First-principles data

| compound | symmetry | system | functional | remark | result |
|---|---|---|---|---|---|
| TiSi | Pnma | dissolved Pt, rich limits set by the pure elements or spontaneous vacancies, ignoring other compounds | PBEsol on r²SCAN geometries | not checked against measurements | equilibrium activation energy of diffusion as an interstitial, from its most stable site (Ti-rich) 5.75 eV; equilibrium activation energy of diffusion as an interstitial, from its most stable site (Si-rich) 4.53 eV |
| Nb<sub>4</sub>N<sub>3</sub> | I4/mmm, #139 | Mn impurity, rich limits from the elemental reference phases or the onset of spontaneous vacancy formation, neglecting secondary compound phases | PBEsol on r²SCAN geometries | not checked against measurements; this route is in doubt | equilibrium activation energy of diffusion as an interstitial, from its most stable site (Nb-rich) 4.44 eV; equilibrium activation energy of diffusion as an interstitial, from its most stable site (N-rich) 6.48 eV |
| ZrSi<sub>2</sub> | Cmcm, #63 | Be impurity, rich limits from the elemental reference phases or the onset of spontaneous vacancy formation, neglecting secondary compound phases | DFT-r2SCAN | not checked against measurements | equilibrium activation energy of diffusion as an interstitial, from its most stable site (Zr-rich) 3.99 eV; equilibrium activation energy of diffusion as an interstitial, from its most stable site (Si-rich) 3.19 eV |
| NbSi<sub>2</sub> | P6<sub>2</sub>22, #180 | Au impurity, rich limits from the elemental reference phases or the onset of spontaneous vacancy formation, neglecting secondary compound phases | PBEsol on r²SCAN geometries | not checked against measurements | equilibrium activation energy of diffusion as an interstitial, from its most stable site (Nb-rich) 4.36 eV; equilibrium activation energy of diffusion as an interstitial, from its most stable site (Si-rich) 3.73 eV |
| TiC | Fm-3m, #225 | Cr impurity, rich limits from the elemental reference phases or the onset of spontaneous vacancy formation, neglecting secondary compound phases | RPBE on r²SCAN geometries | not checked against measurements | equilibrium activation energy of diffusion as an interstitial, from its most stable site (Ti-rich) 6.18 eV; equilibrium activation energy of diffusion as an interstitial, from its most stable site (C-rich) 6.69 eV |
| TaN | P-6m2 | dissolved Pd, rich limits set by the pure elements or spontaneous vacancies, ignoring other compounds | DFT-r2SCAN | not checked against measurements | equilibrium activation energy of diffusion as an interstitial, from its most stable site (Ta-rich) 10.33 eV; equilibrium activation energy of diffusion as an interstitial, from its most stable site (N-rich) 12.98 eV |
| HfN | Fm-3m, #225 | Be impurity, rich limits from the elemental reference phases or the onset of spontaneous vacancy formation, neglecting secondary compound phases | optB86b-vdW on r²SCAN geometries | not checked against measurements | equilibrium activation energy of diffusion as an interstitial, from its most stable site (Hf-rich) 5.34 eV; equilibrium activation energy of diffusion as an interstitial, from its most stable site (N-rich) 5.98 eV |
| HfC | Fm-3m, #225 | Mg impurity, rich limits from the elemental reference phases or the onset of spontaneous vacancy formation, neglecting secondary compound phases | PBEsol on r²SCAN geometries | not checked against measurements | equilibrium activation energy of diffusion as an interstitial, from its most stable site (Hf-rich) 5.54 eV; equilibrium activation energy of diffusion as an interstitial, from its most stable site (C-rich) 6.75 eV |
| TiSi<sub>2</sub> | Fddd, #70 | Cr impurity, rich limits from the elemental reference phases or the onset of spontaneous vacancy formation, neglecting secondary compound phases | RPBE on r²SCAN geometries | not checked against measurements; this route is in doubt | equilibrium activation energy of diffusion as an interstitial, from its most stable site (Ti-rich) 2.24 eV; equilibrium activation energy of diffusion as an interstitial, from its most stable site (Si-rich) 3.79 eV |
| ZrB<sub>2</sub> | P6/mmm, #191 | Re impurity, rich limits from the elemental reference phases or the onset of spontaneous vacancy formation, neglecting secondary compound phases | PBEsol on r²SCAN geometries | not checked against measurements; may not be converged with the cell's size; this route is in doubt | equilibrium activation energy of diffusion as an interstitial, from its most stable site (Zr-rich) 9.94 eV; equilibrium activation energy of diffusion as an interstitial, from its most stable site (B-rich) 13.19 eV |
| Mo<sub>2</sub>C | Pbcn, #60 | Mg impurity, rich limits from the elemental reference phases or the onset of spontaneous vacancy formation, neglecting secondary compound phases | DFT-r2SCAN | not checked against measurements | equilibrium activation energy of diffusion as an interstitial, from its most stable site (Mo-rich) 5.91 eV; equilibrium activation energy of diffusion as an interstitial, from its most stable site (C-rich) 6.16 eV |
| Nb<sub>2</sub>N | P-31m, #162 | Mn impurity, rich limits from the elemental reference phases or the onset of spontaneous vacancy formation, neglecting secondary compound phases | DFT-r2SCAN | not checked against measurements | equilibrium activation energy of diffusion as an interstitial, from its most stable site (Nb-rich) 4.40 eV; equilibrium activation energy of diffusion as an interstitial, from its most stable site (N-rich) 5.98 eV |